RPBE on rescaled r2SCAN geometries predicts that a free-standing 0.63 nm thick (0001) film of VSi2 (P6_222, hexagonal) (3 ML thick) has a density of states at the Fermi level of 0.397 states/(eV atom).

DFT (r2SCAN) gives interstitial H near the interface of amorphous HfO2 on amorphous InGaZnO4 (3.3 Å into the amorphous HfO2 from interface 2, bonded to 1 O at charge +1, bonded to 1 Hf + 1 In at charge -1, Fermi level at the VBM of amorphous InGaZnO4, against H2 molecules) (remark: one site in one model; not checked against measurements) a formation energy (charge +1) of -2.20 eV.

rev-vdW-DF2 gives solid Ir(C5H7O3)3 (C5H7O3 has SMILES COC(=O)C=C(C)[O-]) (molecular crystal, space group P-1, Z = 2 in the primitive cell, hypothetical structure based on the Al analogue) (remark: this method missed its lab check on differences between like compounds; this functional's sublimation energies depend on the pseudopotentials) a static sublimation energy (no vibrations) of 141.1 kJ/mol, a sublimation enthalpy at 298 K (estimated as the static energy minus 2RT) of 136.2 kJ/mol, an energy to separate the crystal into unrelaxed molecules of 150.5 kJ/mol and an energy change of a free molecule on relaxing from its shape in the crystal of -9.3 kJ/mol.

PBE0-D3(BJ)/SMD//B3LYP-D4 predicts that aqueous-phase H3PO4 attack cleaving the Zr–N linkage of the Zr(OH)3-NHZr(OH)3 cluster representing an oxidized zirconium nitride surface (3 extra explicit H2O, [etchant] = 1 M, incoming ligand coordinates to the metal first) (remark: this method missed its lab check; no saddle was found, so a constrained structure stands in for it; includes the metal's uptake of water; the metal may hold too few waters; forms with a further bridge, which can be much lower, were left out) has a Gibbs energy of the second transition state relative to the separated reactants (Zr-N breaks, 25 °C) of -117.8 kJ/mol.

LAK + defect scattering theory predicts that Zr vacancy in Al3Zr (Pm-3m) (remark: not checked against measurements) has a residual resistivity in the dilute limit of 10.1 μΩ cm per at.%.

PW6B95-D3(BJ)//ωB97X-D3(BJ) gives the bimolecular gas-phase exchange WF6 + Zn(C2H5)2 → W(C2H5)F5 + Zn(C2H5)F (remark: not checked against measurements) a reaction enthalpy at 298 K of 33.6 kJ/mol.

r2SCAN+rVV10 predicts that a C atom (in C6H18HfN3; bonded to 3 H and N; one of 6 alike) of the adsorbed product of the step Hf(NMe2)4 → Hf(NMe2)3* + NMe2* on clean wurtzite ZnO(10-10) (surface coverage 0.75 nm⁻²) (remark: the product may have lower forms) has a bond length C-H of 1.10 Å, a bond length C-N of 1.45 Å and a height above the adsorbate-free surface's top heavy atom of 3.6 Å.

G0W0 from r2SCAN + r2SCAN relaxation energies predicts that an Ag dopant on a Si site in α-quartz SiO2 (remark: less sure for a partly filled d or f shell; the host's gap may be too narrow; not converged with the cell's size; not checked against measurements) has a transition level above valence band (0/-1) of 3.92 eV.

r2SCAN+rVV10//rev-vdW-DF2 predicts that Ni12P5 (I4/m) (remark: not checked against measurements; has imaginary modes) has a harmonic enthalpy of formation at 298 K (from solid Ni and black phosphorus) of -0.495 eV/atom.

ωB97M-V/SMD//B3LYP-D4 with no outer waters gives [SnF3(OH)2(H2O)]- (solvent: water) (octahedrally coordinated, singlet spin state) a HOMO energy of -10.979 eV, a LUMO energy (may be a diffuse state) of 0.341 eV, a continuum solvation energy of -327.3 kJ/mol and a dipole moment (about the center of mass) of 10.12 D.

PBEsol + harmonic transition-state theory on rescaled r2SCAN geometries and vibrations predicts that S diffusing interstitially in AlRu (Pm-3m, cubic) (remark: not checked against measurements; most of the impurity would be trapped at vacancies, so a measured diffusivity would be lower) has a log10 of the diffusivity in m²/s (100 °C) of -21.5, a log10 of the diffusivity in m²/s (400 °C) of -14.5, a log10 of the diffusivity in m²/s (800 °C) of -11.3, an activation energy of diffusion (Arrhenius slope at 400 °C) of 1.16 eV and a log10 of the diffusion prefactor D0 in m²/s (400 °C) of -5.8.

DFT (r2SCAN) gives La on Al's site next to interstitial O in alpha-Al2O3 (R-3c) (charge +1, C1 symmetry, atom: the defect's O, with 1 O, 1 Al and 1 La as neighbours) a single-atom (Einstein) wavenumber (stiffest axis, with all other atoms held) of 840 cm-1, a single-atom (Einstein) wavenumber (middle axis, with all other atoms held) of 596 cm-1 and a single-atom (Einstein) wavenumber (softest axis, with all other atoms held) of 355 cm-1.